Computed values

compound	symmetry	case	method	remark	result
TiN(100) (clean surface)	-	reaction Ru(PhEt)(Et-chd) → Ru(PhEt)* + Et-chd* (Ru(PhEt)(Et-chd) = (1-ethyl-1,4-cyclohexadiene)(ethylbenzene)ruthenium) at a full inhibitor layer of butylphosphonic acid (bound by BuPO3H2 → PC4H10O3* + ½ H2; 5.6 per nm²), less one molecule per cell,, 1.78 nm² cell	optB88-vdW//r2SCAN+rVV10	not checked against measurements; a surface atom is drawn up, over an unknown barrier; from a constrained structure, not a true saddle; its electronic state is in doubt	transition-state energy relative to the separated reactants 7.74 eV; energy barrier with respect to the adsorbed state 8.52 eV; transition-state destabilization by the inhibitor (positive if raised), inhibited minus uninhibited surface at their respective best sites 7.76 eV
the gas-phase dissociative electron attachment e⁻ + CCl2BrI → CClBrI + Cl⁻	-	-	CCSD(T)//ωB97X-D3(BJ)	not checked against measurements	thermochemical reaction threshold ΔE(0 K) -0.67 eV
N_O in a-InGaZnO4	-	charge 0, with N bonded to Ga at 1.89 Å, Zn at 1.98 Å, In at 2.15 Å	DFT-r2SCAN	a learned potential made the glass	net charge on that N (Bader partitioning) -1.14 e
the aqueous cleavage of the Si-Si bond of Si(OSiH3)(SiH3)2-SiH3 (a cluster model of silicon under its native oxide) by HF2⁻	-	3 further explicit waters, etchant at 1 mol/L, an alternative to the lowest path found, direct path with no adduct	ωB97M-V/SMD//B3LYP-D4	this method missed its lab check	effective activation Gibbs energy at 25 °C (maximum rise above the lowest preceding minimum, reactants included) 98.7 kJ/mol
AlCl3/InP(100)-(2×2), P dimers with one H apiece	-	coverage 0.72 per nm², intact	r2SCAN+rVV10	-	d_min(Al_ads-P_surf) 2.39 Å; largest Δd(Al-Cl) on adsorption 0.099 Å
the aqueous cleavage of the Ge-Te bond of GeH2(OH)-TeGeH3 (a cluster model of GeTe) by acid hydrolysis with H3O⁺	-	3 further explicit waters, etchant at 1 mol/L, a second alternative to the lowest path found, direct path with no adduct	ωB97M-V/SMD//B3LYP-D4	this method missed its lab check; the vibrations don't confirm a saddle; probably too high, as the hydronium must stay beside the bond	effective activation Gibbs energy at 25 °C (maximum rise above the lowest preceding minimum, reactants included) 107.9 kJ/mol
clean Cu(111) surface	-	reaction [C2H5O]* + Hf(MeCp)2Me(OMe) → Me* + [C2H5O]Hf(MeCp)2(OMe) (Hf(MeCp)2Me(OMe) = methoxo(methyl)bis(methylcyclopentadienyl)hafnium) at a full inhibitor layer of ethanol (bound by EtOH → C2H5O* + ½ H2; 4.7 per nm²), less one molecule per cell,, 1.48 nm² cell	rev-vdW-DF2//r2SCAN+rVV10	not checked against measurements; a higher saddle may lie on the way; an unconfirmed saddle	transition-state energy relative to the separated reactants 0.41 eV; energy barrier with respect to the adsorbed state 1.19 eV
m-O2Zr	-	substitutional Te on the O site, in its lowest form at each charge	DFT-r2SCAN	not checked against measurements	P_min (q = 0), lowest principal value of the elastic dipole tensor Pij (P > 0 for expansion) 5.1 eV; intermediate eigenvalue of the elastic dipole tensor in charge state 0 (positive for lattice expansion) 17.1 eV; largest principal value of the elastic dipole tensor in charge state 0 (positive for lattice expansion) 38.6 eV
β-Ga2O3 (C2/m) with Tl on 8.33% of the Ga sites (3.2×10²¹ cm⁻³)	-	periodic array of neutral dopants, site beside 6 O, at the undoped r2SCAN lattice, site symmetry m	DFT-r2SCAN	not checked against measurements	lattice strain along a if the cell were freed 1.138 %; lattice strain along b if the cell were freed 1.733 %; lattice strain normal to a and b if the cell were freed 0.816 %; fractional lattice constant change divided by dopant number density 3.88 Å³; calculated lattice-strain component of ΔEg upon doping -0.292 eV
wurtzite AlN with Sc on 25% of the cation sites	-	(0001) film at -3% biaxial strain, one quasi-random Al36Sc12N48 cell	DFT-PBEsol	not checked against measurements	c-axis longitudinal acoustic velocity with piezoelectric stiffening 9.71 km s⁻¹
lacunar spinel GaSe8Ta4	-	r2SCAN structure	LAK + Boltzmann transport with a constant mean free path	the same calculation in r2SCAN missed its lab check	ordinary RH (295 K, B → 0) -11.8 ×10⁻¹⁰ m³/C
am-SiO2 with a surface OH concentration of 4.1 per nm²	-	Si atom (in Cl5Si2; bonded to 3 Cl and Si) of the adsorbed product of the step O-H* + Si2Cl6 → O-Si(SiCl3)Cl2* + HCl (SiCl3 = trichlorosilyl), coverage 0.69 per nm²	PBEsol ΔSCF on r2SCAN+rVV10 geometries	not checked against measurements; one small patch, and a learned potential made the glass; the surface is metastable, as it has a lower form; the product may have lower forms	Si 2p3/2 XPS chemical shift referenced to the Si atom bonded to Si and 3 Cl in the free Si2Cl6 molecule -0.56 eV
Ni3Si	Pm-3m	Ni vacancy	RPBE + dilute-defect thermodynamics	the same calculation in r2SCAN missed its lab check on diffusion in compounds; uses lower magnetic states in which it wasn't relaxed	Arrhenius formation energy at 300 °C at exact stoichiometry 1.33 eV; effective defect formation energy E_f,eff from the local Arrhenius slope of concentration at 300 °C, off-stoichiometric with 0.2 at.% excess Ni 1.59 eV; effective defect formation energy E_f,eff from the local Arrhenius slope of concentration at 300 °C, off-stoichiometric with 0.2 at.% excess Si 1.07 eV
bare, unpassivated NiSi(010) (space group No. 62, Pnma setting, b shortest)	-	surface Si atom (bonded to 4 Ni, and to B of the adsorbate; 0.1 Å above the adsorbate-free surface's top heavy atom) beside reacted BCl3 (split into BCl2 (on Ni and Si) and Cl (on Si)), coverage 0.89 per nm²	r2SCAN ΔSCF on r2SCAN+rVV10 geometries	its lab check passed, but had no case like this; the thin slab distorts; the surface is metastable, as it has a lower form; other products may be lower	Si 2p3/2 core-level binding energy relative to EF (calibrated against one experimental peak) 98.78 eV; ΔEB(Si 2p3/2) relative to the substrate line -0.79 eV; Si 2p3/2 BE shift from the substrate line (initial-state part only) -0.69 eV; core-hole screening contribution to the Si 2p3/2 BE shift relative to the substrate signal -0.10 eV
TiO2:Al (rutile, 4 Al_Ti + 2 V_O in 12 f.u.)	-	one quasi-random cell, stress-free, space group Pm, the ideal rutile cell's axes a ≤ b	DFT-PBEsol	the same calculation in r2SCAN+rVV10 missed its lab check; undoped rutile TiO2 comes out much too soft	a-axis soft-mode frequency 53 cm^-1; soft-mode frequency along the b axis 53 cm^-1; frequency of the soft mode polarized along c 184 cm^-1; soft-mode dielectric strength normalised to the sum over all polar phonons (E ∥ a) 0.25; proportion of the ionic dielectric response along b arising from the soft phonon 0.25; soft-mode fraction of the ionic dielectric constant along c 0.13
second intermediate in the aqueous cleavage of the Ge-Ge bond of Ge(GeH3)(OH)2-GeH3 (a cluster model of germanium) by HF	-	3 further explicit waters, etchant at 1 mol/L, associative path; at this point: with the bond broken and a new group on the center	ωB97M-V/SMD//B3LYP-D4	-	partial charge on the central Ge from IAO population analysis 1.40 e; IAO-derived partial atomic charge on the Ge being displaced -0.36 e; Wiberg bond order of the new Ge–F bond 0.60
amorphous Ga-Zn oxide (Ga:Zn = 1:2)	-	Ga atom (neighbours O at 1.85, 1.86 and 1.90 Å; nearest metal Zn at 2.85 Å; 3.9 Å from the defect) with the most spin in its sphere at an O vacancy holding one H (charge 0; as H on metal; the missing O was bonded to 4 Zn; nearest metals Zn at 1.7 Å, Zn at 2.0 Å, Zn at 2.3 Å, Zn at 2.7 Å and Zn at 3.2 Å)	HSE06 on r2SCAN geometries	not checked against measurements; a learned potential made the glass; it may ionize in a larger cell; this method's Ga and In couplings were 30 to 70% too small in two measured radicals; the isotropic part lacks core polarization; this form is never the stable one in HSE06	isotropic component of the ⁶⁹Ga hyperfine coupling tensor 2874 MHz; smallest-magnitude ⁶⁹Ga A-tensor principal value 2795 MHz; intermediate-magnitude ⁶⁹Ga A-tensor principal component 2796 MHz; ⁶⁹Ga hyperfine coupling Azz (largest-magnitude principal value) 3030 MHz
gas-phase reaction V(OEt)4 + H2O → V(OH)(OEt)3 + EtOH	-	-	r2SCAN-D4//PBE0-D3(BJ)	not checked against measurements; the saddle lies below the separated products; the barrier from the reactants' complex may be much higher	one-step activation enthalpy at 298 K relative to the separated reactants 4.1 kJ/mol
a-InZnO (In:Zn = 1:3)	-	O atom (of a hydroxyl; neighbours Zn at 1.96 Å (which has 4 O), Zn at 2.10 Å (5 O), Zn at 2.13 Å (4 O); H at 0.981 Å; 0.98 Å from the defect) at interstitial H (charge +1; as a hydroxyl; nearest metals Zn at 2.5 Å, Zn at 2.5 Å, Zn at 2.6 Å, Zn at 2.6 Å and Zn at 2.6 Å)	DFT-r2SCAN	not checked against measurements; a learned potential made the glass; includes a lasting rearrangement of the glass; without the cell's charged background, about 0.2 eV higher per unit of positive charge; with the core hole its sign may differ	O 1s XPS binding energy shift (initial-state approximation) referenced to the mean of all O sites in the defect-free film 0.81 eV; O 1s BE shift (initial state only, same atom, defective minus pristine) 1.19 eV
addition channel of the gas-phase WOF4 + SiH2Cl2 reaction leading to W(SiH2ClO)ClF4	-	-	PBE0-D3(BJ)//ωB97X-D3(BJ)	not checked against measurements	heat of reaction ΔH at 298 K -32.3 kJ/mol
gaseous Co(C2H4)	-	name: (ethylene)cobalt	ωB97M-V//ωB97X-D3(BJ)	a ground state's spin is unsure; spin-contaminated	electronic energy difference E(quartet) − E(doublet) 0.13 eV
rutile (O2Ti)	-	missing Ti atom, charge -1, spin 1/2, about C1 symmetry, nucleus: O with 3 Ti at 1.89 to 2.03 Å, 2.46 Å from the atom with the most spin	DFT-HSE06	this charge is never the stable one; the state is in doubt	¹⁷O A_iso -10.7 MHz; ¹⁷O anisotropic hfi parameter (A∥ − a)/2 -5.34 MHz; local spin population from Voronoi analysis 0.029 electrons; l = 0 projected spin population in the atom's PAW sphere 0.001 electrons; spin-up minus spin-down p occupation in the atom's PAW sphere 0.026 electrons
reaction Ti(N(CH3)2)2(C2H5)Cl* → Ti(N(CH3)2)2Cl* + C2H5* on Al-terminated Al3Ti(110)	-	-	rev-vdW-DF2	this method puts whole depositions too far uphill	reaction energy for separately adsorbed reactants and products -0.20 eV
oxygen vacancy in amorphous Ga–Zn–O (Ga:Zn = 2:1)	-	168-atom sample no. 5, Fermi level at the conduction band minimum, against ½O2	DFT-HSE06	a learned potential made the glass; not checked against measurements	formation energy of the most favorable site in the +2 charge state 3.43 eV